Task: estimate the HSE06 on r2SCAN geometries result for an O atom (of a hydroxyl; neighbours Zn at 1.93 Å (which has 4 O), In at 2.25 Å (5 O), In at 2.33 Å (4 O); H at 0.973 Å; 0.97 Å from the defect) at interstitial H (charge -1; as a hydroxyl; nearest metals Zn at 2.4 Å, Ga at 2.6 Å, In at 2.6 Å, In at 2.9 Å and Zn at 3.2 Å) in a-InGaZnO4 (remark: such values missed their lab check; a learned potential made the glass; it may ionize in a larger cell; metals trap two of the electrons, and in HSE06 such forms are almost never as stable as charge +1; includes a lasting rearrangement of the glass).
Answer: ¹⁷O C_Q -6.00 MHz and electric-field-gradient (EFG) asymmetry η 0.51